First-principles data

Within r2SCAN+rVV10 shifted to the HSE06 gap, Ac1 Br1 O2 Pb1 (I4mm) is found to have a threshold energy for direct absorption of 1 per micrometer of 4.05 eV, a calculated E_onset − Eg of 0.55 eV, a threshold energy for direct absorption of 10 per micrometer of 4.43 eV, a direct absorption coefficient at 589 nm of 0.00 per μm and a theoretical maximum power conversion efficiency of a 0.5 μm thick solar cell from direct absorption of 0.0 %.
Within r²SCAN, Al1 Ge1 W1 (I4mm) is found to have a reflectance at 450 nm of 45 %, a reflectance at 550 nm of 39 %, a reflectance at 633 nm of 39 % and a reflectance at 650 nm of 41 %.